Simulation summary

We ran DFT (PBEsol) on the MgIn8 (001) surface (I4/mmm) (7.3 Å thick layer) and found that its surface formation energy is 0.4 J m⁻².
When the (010) surface of Sc4CP2 (Pbam) (15.5 Å film) is calculated with HSEsol (remark: doubtful: it includes the strain energy of another functional's geometry), the surface formation energy is 1.8 J m⁻².
We ran DFT (PBEsol) on the HfNb2MoC4 (010) surface (C2/m) (4.7 Å thick layer) and found that its surface formation energy is 3.4 J m⁻².
We ran TM on the In3Te (11-20) surface (R-3m) (6.2 Å thick layer) (remark: doubtful: it includes the strain energy of another functional's geometry) and found that its surface formation energy is 0.4 J m⁻².
When the YMn4Si2 (100) surface (Cmmm) (9.6 Å thick layer) is calculated with r2SCAN-L (remark: doubtful: it includes the strain energy of another functional's geometry), the surface formation energy is 2.5 J m⁻².
When the FrLiZnPo2 (100) surface (I-4m2) (6.8 Å thick layer) is calculated with SG4 (remark: doubtful: it includes the strain energy of another functional's geometry), the surface formation energy is 0.3 J m⁻².
When the (010) surface of CoPt3Ni2 (Cmmm) (17.0 Å film) is calculated with GAM (remark: doubtful: it includes the strain energy of another functional's geometry), the surface formation energy is 2.0 J m⁻².
We ran HISS on the ZrAuCu (11-20) surface (P-6m2) (6.7 Å thick layer) (remark: doubtful: it includes the strain energy of another functional's geometry) and found that its surface formation energy is 2.0 J m⁻².
When the Ti2PBi (11-20) surface (P6_3/mmc) (3.6 Å thick layer) is calculated with r2SCAN+SOC (remark: doubtful: it includes the strain energy of another functional's geometry), the surface formation energy is 1.0 J m⁻².
When the (11-20) surface of BaTa2O6 (P-31m) (8.0 Å film) is calculated with DFT (PBEsol), the surface formation energy is 0.9 J m⁻².
We ran r2SCAN+rVV10 on the SrGaAlSe4 (101) surface (P4/nbm) (7.2 Å thick layer) and found that its surface formation energy is 0.7 J m⁻².
When the (110) surface of Rb2Te5 (C2/m) (6.7 Å film) is calculated with r2SCAN+SOC (remark: doubtful: it includes the strain energy of another functional's geometry), the surface formation energy is 0.1 J m⁻².